{"compound": "Y4Zn4AlPb", "space_group": "No. 83", "system": "-1.6% biaxial strain in the (100) plane", "method": "PET-MAD-S 1.6 (machine-learned potential)", "energy relative to the unstrained cell [meV/atom]": 4.519, "mean in-plane stress, positive in tension [GPa]": -2.136}
{"compound": "UBC", "space_group": "No. 63", "system": "+2.4% biaxial strain in the (001) plane, other dimensions held", "method": "r²SCAN", "remark": "without LO-TO splitting", "highest zone-center phonon frequency [cm-1]": 904}
{"compound": "C16H4Cl4N4", "space_group": "No. 2", "system": "at 1.5 GPa", "method": "rVV10", "remark": "doubtful", "hole mass (harmonic mean over directions) [m_e]": 1.435}
{"compound": "BaTeF6", "space_group": "No. 5", "method": "GGA-PBEsol", "remark": "doubtful", "calculated band gap [eV]": 4.52}
{"compound": "PrRhNiSnSb", "space_group": "No. 129", "method": "GGA-PBEsol", "remark": "doubtful: the average over energy may be far from the value at the Fermi level itself, and can even change the other way", "density of states within about 0.2 eV of the Fermi level [states/eV per atom]": 2.152}
{"compound": "LiSc2BiO6", "space_group": "R3", "system": "-2.25% biaxial strain in the (0001) plane, other dimensions held", "method": "r2SCAN+rVV10+SOC", "remark": "doubtful", "hole mass (harmonic mean over directions) [m_e]": 1.798}
{"compound": "In3BN2As2", "space_group": "No. 8", "method": "r²SCAN", "density of states within about 0.2 eV of the Fermi level [states/eV per atom]": 0.065}
{"compound": "Cd6S5Te", "space_group": "R3", "method": "GW (G0W0 from r2SCAN)", "calculated smallest direct gap [eV]": 1.892}
{"compound": "Pd9AgBi2", "space_group": "No. 123", "system": "at 6 GPa", "method": "GGA-PBEsol", "density of states within about 0.4 eV of the Fermi level [states/eV per atom]": 0.622}
{"compound": "BaZn2", "space_group": "No. 15", "method": "HSEsol", "density of states within about 0.4 eV of the Fermi level [states/eV per atom]": 0.535}
{"compound": "YGa4", "space_group": "P21/m", "method": "GGA-PBEsol", "formation energy [eV/atom]": -0.46}
{"compound": "NaAgBaCoV2O8", "space_group": "No. 156", "method": "revTPSS", "density of states within about 0.4 eV of the Fermi level [states/eV per atom]": 0.202, "spin polarisation near the Fermi level [%]": -99.87, "largest spin moment on one atom [μB]": 2.559}